{"compound": "tetragonal Au1 Pd3", "space_group": "I4/mmm, no. 139", "method": "DFT (r2SCAN)", "electronic DOS in a window of about ±0.4 eV centered on the Fermi energy [states/eV per atom]": 1.387}
{"compound": "trigonal Ba1 Br6 Ca2", "space_group": "P-31m, no. 162", "method": "PET-OMat-S (machine-learned potential)", "elastic stiffness c44 [GPa]": 9.96, "VRH Poisson's ratio": 0.336, "longitudinal sound velocity vl (polycrystalline) [km/s]": 2.918, "S-wave velocity of the polycrystalline material [km/s]": 1.450, "elastic Debye temperature θD [K]": 143.9}
{"compound": "BaAgSn", "space_group": "P213", "system": "(001) surface, 7.3 Å film", "method": "DFT (r2SCAN)", "electron affinity (EA) [eV]": 2.24}
{"compound": "Cd8SeTe7", "space_group": "R3m", "system": "neutral Te vacancy (site 4 of 7), 48-atom cell, from the pure elements", "method": "DFT (r2SCAN)", "defect formation energy [eV]": 2.86}
{"compound": "rhombohedral As7 B1 Ga5 In1", "space_group": "R3m, no. 160", "system": "substitutional Cd on the In site (CdIn), 1 in 4", "method": "DFT-PBEsol", "unit-cell edge length a [Å]": 3.944, "cell length c [Å]": 68.65, "average distance from the dopant site to its 4 nearest neighbors [Å]": 2.561, "per-atom volume change ΔV/V0 [%]": -0.364}
{"compound": "hexagonal B1 Fe6 Ge2", "space_group": "P-62m, no. 189", "system": "neutral antisite Fe on the Ge sublattice (FeGe), 27-atom cell, from the pure elements", "method": "DFT-PBEsol", "defect formation energy [eV]": 1.35}
{"compound": "cubic B1 Co6 Ti2(111) slab", "space_group": "Fm-3m, no. 225", "system": "16.7 Å film", "method": "DFT (r2SCAN)", "remark": "doubtful", "electronic DOS in a window of about ±0.2 eV centered on the Fermi energy [states/eV per atom]": 0.388, "near-EF spin polarization [%]": -57.28, "largest on-site spin moment [μB]": 1.301}
{"compound": "CaBiO3", "space_group": "P21/c", "system": "(010) surface, 6.0 Å film", "method": "r2SCAN+D3(BJ)", "surface energy [J/m^2]": 1.03}
{"compound": "cubic Fe1 Ru1 Sc1 Ta1", "space_group": "F-43m, no. 216", "system": "substitutional Nb on the Ta site (NbTa), 1 in 8", "method": "PET-OMat-S (machine-learned potential)", "substitution energy E_sub [eV]": 0.33}
{"compound": "MgTa2O6", "space_group": "P42/mnm", "system": "Sc substituting for Ta, 1 in 8", "method": "SevenNet-l3i5 (machine-learned potential)", "substitution energy E_sub [eV]": 3.29}
{"compound": "half-Heusler NbCoGe", "method": "DFT (r2SCAN)", "remark": "doubtful", "harmonic average of the effective mass of holes over crystal directions [m₀]": 1.173}
{"compound": "AlB2P2Sb", "space_group": "P3m1", "method": "DFT-PBEsol", "average volume per atom [Å³/atom]": 16.6}
{"compound": "orthorhombic Ge3 Mn2 Pd1 Sc3(010) slab", "space_group": "Amm2, no. 38", "system": "5.6 Å film", "method": "hybrid DFT (HSE06)", "remark": "not the ground state; doubtful: it includes the strain energy of another functional's geometry", "surface energy [J/m^2]": 1.68}
{"compound": "trigonal C1 N1 Nb1 Zr1", "space_group": "P3m1, no. 156", "system": "substitutional Pb on the Zr site (PbZr) (site 3 of 3), 1 in 12", "method": "vdW-DF3-opt2", "electronic DOS in a window of about ±0.4 eV centered on the Fermi energy [states/eV per atom]": 0.304}
{"compound": "cubic Co1 Fe12 Ni3", "space_group": "Pm-3m, no. 221", "method": "DFT-PBEsol", "electronic DOS in a window of about ±0.4 eV centered on the Fermi energy [states/eV per atom]": 1.025, "near-EF spin polarization [%]": -42.31, "largest on-site spin moment [μB]": 2.611, "magnetocrystalline anisotropy per atom (positive favours an easy axis over an easy plane) [meV atom⁻¹]": 0.000, "Ku [MJ/m³]": 0.000, "orbital contribution to the magnetic moment of the most magnetic element [μB]": 0.045}
{"compound": "rhombohedral Al2 Co3 Cu2(11-20) slab", "space_group": "R3m, no. 160", "system": "3.9 Å film", "method": "N12", "electronic DOS in a window of about ±0.2 eV centered on the Fermi energy [states/eV per atom]": 0.895, "near-EF spin polarization [%]": -59.91, "largest on-site spin moment [μB]": 1.761}